Simulation summary

Q: What does r²SCAN give for N_O in amorphous In-Ga oxide (In:Ga = 1:5) (at an O site with original bond lengths of 1.91, 2.06 and 2.07 Å (Ga–O) and 2.33 Å (In–O)) (remark: a learned potential made the glass; not checked against measurements, and a related check on crystals missed; a single hole may be bound too weakly; one site in one model)?
A: The effective U parameter (correlation energy) is -0.18 eV.

Q: What does HISS give for interstitial H near the interface of pseudomorphic Si0.5Ge0.5 on Si(001) (1.4 Å into the Si0.5Ge0.5 from interface 1, bonded to 1 Ge + 1 Si at charge +1, bonded to 1 Si at charge -1) (remark: one site in one model; its depth differs with its charge; the same calculation in HSE06 missed its lab check)?
A: The effective Hubbard correlation energy U of the defect at charge 0 is -0.51 eV.